Simulation summary

Ta$_{2}$Nb$_{2}$C$_{5}$ [Cm, #8], under biaxial strain of -1.2% in the (001) plane / DFT (r2SCAN) / distance from carbon to the furthest atom in its first coordination sphere 2.336 angstrom / out-of-plane strain normal to (001) 0.787 %
C4F12O5Sb2 [C2/c], at 1 GPa / r2SCAN+D3(BJ) / distance from carbon to the furthest atom in its first coordination sphere 1.340 angstrom / volume change -7.250 %
C$_{10}$H$_{4}$Cl$_{4}$N$_{2}$O$_{2}$ [C2/c, #15], at 1.5 GPa / r2SCAN+D3(BJ) / distance from carbon to the furthest atom in its first coordination sphere 1.465 angstrom / volume change -8.889 %
carbon dioxide [Pnma, #62], at 0.5 GPa / HSE06+D3 / distance from carbon to the furthest atom in its first coordination sphere 1.162 angstrom / volume change -5.748 %
C$_{3}$H$_{5}$N$_{3}$O$_{8}$ [Cmc2$_{1}$, #36], at 8 GPa / r2SCAN+D3(BJ) / distance from carbon to the furthest atom in its first coordination sphere 1.079 angstrom / volume change -20.16 %
C7H8N4Te [P21], -1% biaxial strain in the (010) plane / HSE06+D3 / distance from carbon to the furthest atom in its first coordination sphere 1.416 angstrom
benchrotrene [P2$_{1}$/m, #11], at 1 GPa / HSE06+D3 / distance from carbon to the furthest atom in its first coordination sphere 1.163 angstrom / volume change -6.985 %
C18H8N4O2 [C2/m], at 1.5 GPa / HSE06+D3 / distance from carbon to the furthest atom in its first coordination sphere 1.476 angstrom / volume change -7.411 %
ZrV$_{2}$C [Cmcm, #63], under biaxial strain of -2.4% in the (010) plane / DFT (r2SCAN) / distance from carbon to the furthest atom in its first coordination sphere 2.678 angstrom / out-of-plane strain normal to (010) 1.976 %
C$_{8}$H$_{7}$BrO$_{2}$ [P-1, #2], at 4 GPa / r2SCAN+D3(BJ) / distance from carbon to the furthest atom in its first coordination sphere 1.458 angstrom / volume change -16.51 %
C$_{12}$H$_{12}$N$_{2}$Te$_{2}$ [P-1, #2] / HSE06+D3 / distance from carbon to the furthest atom in its first coordination sphere 1.491 angstrom
Sn$_{4}$SiCGe$_{4}$ [P1, #1], at 2 GPa / DFT (r2SCAN) / distance from carbon to the furthest atom in its first coordination sphere 1.887 angstrom / volume change -2.622 %
Si3C2Ge [Cm], +1.5% biaxial strain in the (001) plane / DFT (PBEsol) / distance from carbon to the furthest atom in its first coordination sphere 2.053 angstrom / out-of-plane strain normal to (001) -1.107 %
Ge$_{2}$Sn$_{3}$C$_{3}$ [Pm, #6], +1.5% [100] uniaxial strain / DFT (r2SCAN) / distance from carbon to the furthest atom in its first coordination sphere 2.255 angstrom / average lateral strain -0.420 %
Si$_{5}$Ge$_{6}$C [Pm, #6], at 6 GPa / DFT (r2SCAN) / distance from carbon to the furthest atom in its first coordination sphere 2.175 angstrom / volume change -5.724 %
C28H20N2O2S2 [P21/c], at 1 GPa / r2SCAN+D3(BJ) / distance from carbon to the furthest atom in its first coordination sphere 1.509 angstrom / volume change -6.022 %